Computed values

2H polytype of WS<sub>2</sub> (P63/mmc) with vanadium replacing 12.5% of the tungsten (2.3×10²¹ dopant atoms per cm³), layered bulk, neutral dopants in a periodic supercell, undoped r2SCAN+rVV10 lattice parameters, without SOC by TASK on r2SCAN+rVV10 geometries (remark: the same calculation in HSE06 missed its lab check) → rigid-band c-axis hole optical mass of the dopant-free host at the same carrier concentration 1.17 m0, rigid-band basal-plane (⊥ c) hole optical mass of the dopant-free host at the same carrier concentration 0.724 m0
AlN in the flat-layer P6_3/mmc-type hexagonal structure (planarity imposed), 16.7% of cation sites occupied by B, ε<sub>xx</sub> = ε<sub>yy</sub> = +1% referred to the wurtzite phase's (0001) plane, one SQS realization, Al<sub>40</sub>B<sub>8</sub>N<sub>48</sub> by PBEsol (remark: not checked against measurements) → a-axis length 3.055 Å, lattice parameter c 4.661 Å
Rh(111) with adsorbed WCl<sub>5</sub> and no other surface species or termination layer, molecular adsorbate, areal density 1.01 nm⁻² by r2SCAN+rVV10 (remark: the clean slab may have lower forms; at best metastable, as a reacted form is lower in r2SCAN+rVV10) → adsorbate charge state from Bader charge analysis (net charge, electron gain negative) -0.60 e, work function shift upon adsorption 0.40 eV, adsorbate magnetic moment, Hirshfeld spin analysis, magnitude 0.97 μ_B
an O vacancy near the interface of amorphous HfO2 on monolayer MoS2, 5.2 Å into the amorphous HfO2 from interface 1, at a site bonded to 4 Hf, Fermi level at the VBM of monolayer MoS2, against O2 molecules by HSE06+D3(BJ) (remark: one site in one model; a nearby site is lower; a lower state of another sort isn't counted; not converged with the cell's size; a lower structure may be missing; not checked against measurements) → defect formation energy in charge state +2 0.48 eV